MnGa2 in I4/mmm by WC → density of states within about 0.2 eV of the Fermi energy 0.470 states/eV per atom, average electron speed at the Fermi level 2.916 10⁵ m/s, spin polarisation of the electronic states near the Fermi level -79.47 %, maximum site-projected spin moment 0.991 μB